Computed values

InGaAl2N4 (P-4m2)
functional: r2SCAN
calculated bandgap energy: 2.2 eV

CaO, under an applied pressure of 8 GPa
functional: GLLB-SC
calculated minimum direct energy gap: 7.531 eV
measured: CaO (NaCl structure, Fm-3m) at ambient pressure: smallest direct gap 6.88 eV (2 K, at X)